Simulation summary

formula & symmetry & system & method & remark & result \\
\hline
G-phase Ti$_6$Ni$_{16}$Ge$_7$ & - & neutral interstitial nickel, 29 atoms per supercell & DFT (PBEsol) & - & density of electronic states g(E) within roughly 0.4 eV on either side of the Fermi level 0.669 states/eV per atom \\
Al$_4$N$_3$P & P3m1, no. 156 & neutral aluminum vacancy (site 4 of 4), 32 atoms per supercell & SCAN & - & density of electronic states g(E) within roughly 0.4 eV on either side of the Fermi level 0.124 states/eV per atom \\
Ti$_2$ZrCN$_2$ & I4/mmm, no. 139 & vanadium on the titanium site, 1 in every 10 substituted & DFT (r2SCAN) & - & density of electronic states g(E) within roughly 0.4 eV on either side of the Fermi level 0.364 states/eV per atom \\
AgCuIn$_4$ & I422, no. 97 & magnesium on the silver site, 25% Mg-doped & DFT (PBEsol) & - & density of electronic states g(E) within roughly 0.4 eV on either side of the Fermi level 0.371 states/eV per atom \\
Hf$_2$CN & R-3m, no. 166 & neutral nitrogen vacancy, 32 atoms per supercell & DFT (PBEsol) & - & density of electronic states g(E) within roughly 0.4 eV on either side of the Fermi level 0.235 states/eV per atom \\
Mo$_3$NbS$_8$ & P-6m2, no. 187 & phosphorus on the sulfur site (site 4 of 4), 12.5% P-doped & DFT-LDA & doubtful & density of electronic states g(E) within roughly 0.4 eV on either side of the Fermi level 0.385 states/eV per atom \\
Si$_2$CGe & Pm, no. 6 & neutral germanium vacancy (site 3 of 3), 24 atoms per supercell & DFT (PBEsol) & - & density of electronic states g(E) within roughly 0.4 eV on either side of the Fermi level 0.171 states/eV per atom \\
ZrCo$_6$Si$_2$Ge$_4$ & P-6m2, no. 187 & - & DFT-LDA & doubtful: the average over energy may be far from the value at the Fermi level itself, and can even change the other way & density of electronic states g(E) within roughly 0.4 eV on either side of the Fermi level 0.648 states/eV per atom \\
WMo2ReS8 & Pmm2 & neutral S vacancy (next to 1 Mo and 2 Re), 24-atom cell & r2SCAN+D3(BJ) & doubtful: the average over energy may be far from the value at the Fermi level itself, and can even change the other way & density of electronic states g(E) within roughly 0.4 eV on either side of the Fermi level 0.122 states/eV per atom \\
Pt & - & - & RPBE & - & density of electronic states g(E) within roughly 0.4 eV on either side of the Fermi level 1.583 states/eV per atom \\
AlCu2Ga2InO8 & Pm & - & DFT (PBEsol) & - & density of electronic states g(E) within roughly 0.4 eV on either side of the Fermi level 0.350 states/eV per atom; spin polarization P close to the Fermi level -54.62 %; highest spin magnetic moment among all atomic sites 0.541 Bohr magnetons \\
Ni$_3$Pt$_5$GeSi$_3$ & Pm, no. 6 & - & DFT (PBE) & - & density of electronic states g(E) within roughly 0.4 eV on either side of the Fermi level 0.294 states/eV per atom \\
HfZrCN & R3m, no. 160 & neutral zirconium vacancy, 28 atoms per supercell & revPBE & - & density of electronic states g(E) within roughly 0.4 eV on either side of the Fermi level 0.169 states/eV per atom \\
WSiC$_2$ & P3m1, no. 156 & scandium on the tungsten site (site 1 of 3), 16.7% Sc-doped & DFT (r2SCAN) & - & density of electronic states g(E) within roughly 0.4 eV on either side of the Fermi level 0.348 states/eV per atom \\
Ge3C & P63mc & neutral Ge vacancy (next to 3 C), 32-atom cell & GFN1-xTB (tight binding) & - & density of electronic states g(E) within roughly 0.4 eV on either side of the Fermi level 0.161 states/eV per atom \\
NbC & F-43m, no. 216 & neutral interstitial hydrogen atom, 32 atoms per supercell & DFT-LDA & - & density of electronic states g(E) within roughly 0.4 eV on either side of the Fermi level 0.489 states/eV per atom \\
HfTi & Cm & neutral Ti vacancy (site 3 of 3), 36-atom cell & DFT (PBEsol) & doubtful: the average over energy may be far from the value at the Fermi level itself, and can even change the other way & density of electronic states g(E) within roughly 0.4 eV on either side of the Fermi level 1.169 states/eV per atom \\
WMo$_3$N$_4$ & P-3m1, no. 164 & boron on the nitrogen site (next to 3 Mo and 3 W), 1 in every 16 substituted & DFT (PBEsol) & - & density of electronic states g(E) within roughly 0.4 eV on either side of the Fermi level 0.371 states/eV per atom \\
Si$_7$C & P-43m, no. 215 & neutral carbon on the silicon site (next to 1 C), 32 atoms per supercell & DFT (r2SCAN) & - & density of electronic states g(E) within roughly 0.4 eV on either side of the Fermi level 0.066 states/eV per atom \\
HfTi$_3$Si$_8$ & C222, no. 21 & gallium on the silicon site (site 1 of 3), 1 in every 16 substituted & DFT (PBEsol) & - & density of electronic states g(E) within roughly 0.4 eV on either side of the Fermi level 0.385 states/eV per atom \\
Ti$_2$AlCu & P4/mmm, no. 123 & neutral titanium on the copper site, 32 atoms per supercell & DFT (PBEsol) & - & density of electronic states g(E) within roughly 0.4 eV on either side of the Fermi level 0.999 states/eV per atom \\
MoReS$_2$Se$_2$ & P1, no. 1 & neutral selenium vacancy (site 4 of 4), 24 atoms per supercell & rev-vdW-DF2 & doubtful: the cells may differ in a second way, such as a distortion that only some of them made, so their differences needn't come from the stated change & density of electronic states g(E) within roughly 0.4 eV on either side of the Fermi level 0.323 states/eV per atom \\
Hf3Zr2N5 & C2/m & Nb substituting for Zr, 1 in 6 & DFT (r2SCAN) & - & density of electronic states g(E) within roughly 0.4 eV on either side of the Fermi level 0.318 states/eV per atom \\
Ba$_3$N & P-31m, no. 162 & neutral interstitial boron atom, 24 atoms per supercell & DFT (PBEsol) & - & density of electronic states g(E) within roughly 0.4 eV on either side of the Fermi level 0.914 states/eV per atom \\
NbTe4W & Pmn21 & - & PBE+D3(BJ) & - & density of electronic states g(E) within roughly 0.4 eV on either side of the Fermi level 0.371 states/eV per atom \\
TiTaAl$_2$ & Pmmm, no. 47 & niobium on the tantalum site, 1 in every 8 substituted & DFT (PBE) & - & density of electronic states g(E) within roughly 0.4 eV on either side of the Fermi level 0.635 states/eV per atom \\
Nb3WSi8 & Immm & - & DFT-LDA & - & density of electronic states g(E) within roughly 0.4 eV on either side of the Fermi level 0.288 states/eV per atom \\
Si4Ge3C & P-43m & - & DFT (PBEsol) & - & density of electronic states g(E) within roughly 0.4 eV on either side of the Fermi level 0.104 states/eV per atom \\
IrO2 & Cmmm & neutral Ir vacancy (site 2 of 2), under +1% of biaxial strain in the (110) plane, 24-atom cell & DFT (r2SCAN) & - & density of electronic states g(E) within roughly 0.4 eV on either side of the Fermi level 0.566 states/eV per atom \\
NbPb$_2$ & P6$_2$22, no. 180 & molybdenum on the niobium site, 11.1% Mo-doped & optB88-vdW & - & density of electronic states g(E) within roughly 0.4 eV on either side of the Fermi level 0.588 states/eV per atom \\
RuRh$_2$CoAl$_4$ & P4mm, no. 99 & - & DFT (PBE) & - & density of electronic states g(E) within roughly 0.4 eV on either side of the Fermi level 0.340 states/eV per atom \\
WMoGeSi$_3$ & P4mm, no. 99 & neutral tungsten on the germanium site, 24 atoms per supercell & DFT (PBE) & - & density of electronic states g(E) within roughly 0.4 eV on either side of the Fermi level 0.321 states/eV per atom \\